Computed values

C7H14CuN4S2 [P21] by r²SCAN+rVV10 -> effective density of valence states at 300 K 1.8e+20 per cm³, distance to the next valence band of its spin 0.00 eV, distance to the valence top of the other spin 0.15 eV
Bi5Ca8I [I-4] by r²SCAN+rVV10 -> field gradient Vzz (I) -0.053 ×10²¹ V/m², field gradient's asymmetry (I) 0.00, quadrupole coupling size (I) 0.887 MHz, highest NQR line (I) 0.266 MHz